DFT results

Q: What does DFT (r2SCAN) give for wurtzite BeO doped with 25% Zn on the cation sites (stress-free, one quasi-random Be36Zn12O48 cell, single domain) (remark: not checked against measurements)?
A: The elastic stiffness constant C11 is 352 GPa, the elastic stiffness constant C12 is 131 GPa, the elastic stiffness constant C13 is 110 GPa, the elastic stiffness constant C33 is 376 GPa and the elastic stiffness constant C44 is 102 GPa.

Task: estimate the hybrid DFT (HSE06) result for wurtzite-type GaN with beryllium substituted on 4.17% and hafnium on 4.17% of the cation sites (stress-free, one quasi-random Ga44Be2Hf2N48 cell, single domain) (remark: not checked against measurements).
Answer: elastic stiffness constant C11 353 GPa, elastic stiffness constant C12 132 GPa, elastic stiffness constant C13 102 GPa, elastic stiffness constant C33 377 GPa and elastic stiffness constant C44 96 GPa

Q: What does DFT (r2SCAN) give for wurtzite ZnS doped with 41.7% Cd on the cation sites (stress-free, one quasi-random Zn28Cd20S48 cell, single domain) (remark: not checked against measurements)?
A: The elastic stiffness constant C11 is 104 GPa, the elastic stiffness constant C12 is 55 GPa, the elastic stiffness constant C13 is 46 GPa, the elastic stiffness constant C33 is 122 GPa and the elastic stiffness constant C44 is 22 GPa.

Task: estimate the DFT (PBEsol) result for polar orthorhombic (Pca21) ZrO2 with Sn on 6.25% of the cation sites ((111) film at -2% biaxial strain, one quasi-random Zr30Sn2O64 cell, single domain, axis 1 the long one and 3 along the polarization as counted from fluorite) (remark: not checked against measurements).
Answer: elastic stiffness constant C11 398 GPa, elastic stiffness constant C22 381 GPa, elastic stiffness constant C33 356 GPa, elastic stiffness constant C23 129 GPa, elastic stiffness constant C13 125 GPa and elastic stiffness constant C12 169 GPa

Task: estimate the DFT-LDA result for polar o-ZrO₂ co-doped on the cation sublattice with Ca (6.25%) and Mo (6.25%) (stress-free, one quasi-random Zr28Ca2Mo2O64 cell, single domain, axis 1 the long one and 3 along the polarization as counted from fluorite) (remark: not checked against measurements).
Answer: elastic stiffness constant C11 362 GPa, elastic stiffness constant C22 366 GPa, elastic stiffness constant C33 349 GPa, elastic stiffness constant C23 125 GPa, elastic stiffness constant C13 117 GPa and elastic stiffness constant C12 147 GPa

Task: estimate the DFT (r2SCAN) result for polar orthorhombic (Pca21) HfO2 with Al on 3.12% of the cation sites and H on 1.56% of the anion sites (stress-free, one quasi-random Hf31AlO63H cell, single domain, axis 1 the long one and 3 along the polarization as counted from fluorite) (remark: not checked against measurements).
Answer: elastic stiffness constant C11 366 GPa, elastic stiffness constant C22 405 GPa, elastic stiffness constant C33 399 GPa, elastic stiffness constant C23 130 GPa, elastic stiffness constant C13 105 GPa and elastic stiffness constant C12 138 GPa

Task: estimate the r2SCAN+rVV10 result for wurtzite-type GaN with magnesium substituted on 16.7% and tin on 16.7% of the cation sites (stress-free, one quasi-random Ga32Mg8Sn8N48 cell, single domain) (remark: not checked against measurements).
Answer: elastic stiffness constant C11 304 GPa, elastic stiffness constant C12 123 GPa, elastic stiffness constant C13 94 GPa, elastic stiffness constant C33 315 GPa and elastic stiffness constant C44 81 GPa